| crystal | case | method | remark | result |
|---|---|---|---|---|
| CH2CHCH adsorbate on Ir(211) | - | r2SCAN+rVV10//rev-vdW-DF2 | the same calculation in rev-vdW-DF2 missed its lab check | reaction energy of formation from gaseous CH4 and gaseous H2 1.60 eV |
| oxygen interstitial (O_i) in a-In-Ga-Zn-O with In:Ga:Zn = 1:2:1 | at a site where it rests at charge 0 as a peroxide ion, with O bonded to Ga at 1.91 Å, Zn at 1.94 Å, and O bonded to Ga at 1.87 Å, Fermi level at the conduction band minimum, against ½O2 | HSE06 (relaxed in HSE06) | a learned potential made the glass; not checked against measurements, and a related check on crystals missed; one site in one model | E_form, charge state 0 0.96 eV; E_form, charge state -1 -0.04 eV; E_form, charge state -2 -1.36 eV |